crystal & symmetry & system & method & remark & result \\
\hline
NbInCa2O6(10-1) & P2_1/c & O-terminated, with O, O and Ca beneath & r²SCAN & - & surface energy γ 1.28 J/m² \\
Ag2B2SeS3 & C2 & F on Se's site, in the growth that favours it most & r2SCAN with HSE06 band edges & - & formation energy in the +1 charge state with the Fermi level at the valence band maximum -0.32 eV; formation energy in the 0 charge state with the Fermi level at the valence band maximum 1.14 eV; formation energy in the -1 charge state with the Fermi level at the valence band maximum 2.80 eV \\
Nb4SnBa6O18 & R-3m & Sn_Nb center, 6c site (0, 0, 0.28) & r2SCAN with HSE06 band edges & further charges may be stable & acceptor ionization energy (0/-) 0.79 eV; trap depth Ec − Et (0/-) 3.97 eV \\
c-BN & - & Mg_B-V_N & HSE & shallow levels aren't counted & most positive stable charge state 2 e; lowest stable charge state -2 e \\
normal spinel In2MgO4(311) & - & terminated by half a plane of In, with 3 O beneath, from the bulk band edges & HSE & - & electron affinity (EA) 3.65 eV \\
Fe(CO3)(SO4) & P-1 & - & r2SCAN+U+rVV10 & - & layer exfoliation energy 19.1 meV/Å²; exfoliation energy per atom 30 meV atom⁻¹; ionisation energy of the monolayer 9.18 eV; single-layer electron affinity 7.61 eV \\
Y2C3N6 & C2/m & Ca_Y center, equilibrated with the crystal's decomposition phases & r2SCAN with HSE06 band edges & further charges may be stable & energy of defect formation with the Fermi level at the gap centre 1.17 eV \\
MgTe2O5 & Pbcn & F_O center, 8d site (0.19, 0.21, 0.18) & r2SCAN with HSE06 band edges & - & zero-phonon energy for hole capture at a centre of charge -1 1.77 eV; Franck–Condon relaxation energy on hole trapping by the -1 charge state 1.33 eV; average phonon energy for hole capture in charge state -1 35 meV; crossing-point barrier for nonradiative multiphonon hole capture by the center in charge state -1 0.04 eV \\
Lu2WO6 & P212121 & Mn on W's site & r2SCAN with HSE06 band edges & - & free-to-bound emission linewidth at 300 K (electron capture in charge state -1) 0.63 eV \\
Zn2CoLa(010) & Cmcm & La-terminated, with 2 Zn beneath & r²SCAN & - & WF 2.61 eV \\
U3CdNa4N8 & R-3m & Cd_U center & r2SCAN with HSE06 band edges & further charges may be stable & number of unpaired electrons per defect of charge -3 1; number of unpaired electrons per defect of charge -4 0.00 \\
GaInZnO4 & R3m & La_Ga center & r2SCAN with HSE06 band edges & - & number of unpaired electrons per defect of charge +1 1; number of unpaired electrons per defect of charge 0 0.00 \\
Hf2(CN2)N2 & P-3m1 & N vacancy, site 2d at 1/3 2/3 0.61 & r2SCAN with HSE06 band edges & further charges may be stable & trap level Et − Ev (3+/2+) 1.03 eV; trap depth Ec − Et (3+/2+) 2.52 eV; trap level Et − Ev (2+/+) 1.50 eV; trap depth Ec − Et (2+/+) 2.05 eV; trap level Et − Ev (+/0) 3.13 eV; donor ionization energy (+/0) 0.41 eV \\
chalcopyrite CuBSe2(102) & I-42d & Se-terminated, with Cu2B2Se2 beneath, from the bulk band edges & HSE & - & electron affinity (EA) 3.13 eV \\
bixbyite In2O3 & - & Zn_In center & r²SCAN & the host may rearrange around Zn_In(+1) & trap level Et − Ev (+/0) 0.01 eV \\
GaAl2As3 & Cc & Cr on Ga's site & r2SCAN with HSE06 band edges & - & number of unpaired electrons per defect of charge +1 2; number of unpaired electrons per defect of charge 0 3; number of unpaired electrons per defect of charge -1 4; number of unpaired electrons per defect of charge -2 5 \\
Ti6Ni7Al16 & Fm-3m & (110) surface, ending in 2 Ti (out of Ti2Al2) over Ti2Ni3Al8 and, on the other side, ending in 2 Al (out of Ti2Al2) over 2 Al & r²SCAN & - & averaged surface energy E_surf 2.00 J/m²; half the trace of the mean surface stress tensor (tensile positive) 1.9 N/m \\
MoWS4 & Cmm2 & H_i center & r2SCAN+rVV10 with HSE06 band edges & - & trap level Et − Ev (+/0) 0.91 eV; donor ionization energy (+/0) 0.62 eV; acceptor ionization energy (0/-) 1.17 eV; trap depth Ec − Et (0/-) 0.37 eV \\
Au4Ti(101) & I4/m & terminated by half a plane of Au, with Ti beneath and, on the other side, terminated by half a plane of Au, with Au and Au beneath & r²SCAN & - & averaged surface energy E_surf 1.46 J/m²; half the trace of the mean surface stress tensor (tensile positive) 2.0 N/m \\
alpha-Al2O3 & - & Ru_Al center & r2SCAN with HSE06 band edges & further charges may be stable & number of unpaired electrons per defect of charge +2 3; number of unpaired electrons per defect of charge +1 2; number of unpaired electrons per defect of charge 0 1; number of unpaired electrons per defect of charge -1 0.00; number of unpaired electrons per defect of charge -3 0.00 \\
perovskite BiSrO3 & - & neutral V_Sr center, Sr-rich limit & r²SCAN & - & defect formation energy (no ionic relaxation) 9.13 eV; total moment difference (final − initial) 0.0 μ_B \\
Sm2O2Se(01-11) & P-3m1 & O-terminated, with Sm beneath, from the bulk band edges & HSE & 4f levels left out & electron affinity (EA) 2.29 eV \\
Sr2MnWO6 & P21/c & (001) surface, ending in half a plane of Sr over O, from the bulk band edges & r2SCAN+U & - & VBM depth below vacuum 3.03 eV \\
TaNbInC & P-6m2 & (0001) surface, ending in In over Ta & r²SCAN & - & WF 4.17 eV \\